## CaMg3Zn (P21/m)
PBEsol results
remark: without LO-TO splitting
top optical phonon: 263 cm-1

## hafnium titanium molybdenum nitride HfTi₂MoN₄ (#164)
PET-OMAD-S (machine-learned potential) results
remark: without LO-TO splitting
top optical phonon: 591 cm-1

## ordered Cd₀.₈Hg₀.₂Te (#8)
Stillinger-Weber (force field) results
remark: without LO-TO splitting
top optical phonon: 201 cm-1

## Pb2Sn4S3Se3 (P-3m1)
MACE-MPA-0 (machine-learned potential) results
remark: without LO-TO splitting
top optical phonon: 212 cm-1

## Sr₂GaSbP (#11)
MACE-MPA-0 (machine-learned potential) results
remark: without LO-TO splitting
top optical phonon: 323 cm-1

## rhodium niobium oxide RhNbO₄ (#13)
PBEsol results
remark: without LO-TO splitting
top optical phonon: 752 cm-1

## barium hafnium sulfide BaHfS₃ (#167)
PBEsol results
remark: without LO-TO splitting
top optical phonon: 443 cm-1

## Ti6RhNi5 (C2/m)
MACE-MPA-0 (machine-learned potential) results
remark: without LO-TO splitting
top optical phonon: 277 cm-1

## Ta2WMn (P4/mmm)
r2SCAN results
remark: without LO-TO splitting
top optical phonon: 282 cm-1

## V-Mo compound V₆Mo (#148)
MACE-MPA-0 (machine-learned potential) results
remark: without LO-TO splitting
top optical phonon: 248 cm-1

## Ca3Mg2In2 (Immm)
BLYP results
remark: without LO-TO splitting
top optical phonon: 261 cm-1

## strontium palladium antimonide SrPdSb (#187)
PBEsol results
remark: without LO-TO splitting
top optical phonon: 197 cm-1

## Pt-Pd-Ni compound Pt₂PdNi₆ (#136)
PBEsol results
remark: without LO-TO splitting
top optical phonon: 260 cm-1

## nickel indium nitride Ni₆In₂N (#225)
SevenNet-0 (machine-learned potential) results
remark: without LO-TO splitting
top optical phonon: 551 cm-1

## InGa3Se4 (P2/m)
PET-MAD-S 1.6+D3(BJ) (machine-learned potential) results
remark: without LO-TO splitting
top optical phonon: 295 cm-1

## RhCu5 (Cmmm)
PBEsol results
remark: without LO-TO splitting
top optical phonon: 262 cm-1